HSE06 gives a substitutional Nb impurity in Si (elemental silicon) (charge 0, spin 1/2, about D2d symmetry, nucleus: Si with 4 Si at 2.35 to 2.36 Å, 3.84 Å from the atom with the most spin, mean of 4 alike) (remark: the isotropic part lacks core polarization) an isotropic HFCC of ²⁹Si of -1.50 MHz and an A$_{dip}$(²⁹Si) (A∥ = A$_{iso}$ + 2A_dip) of 0.15 MHz.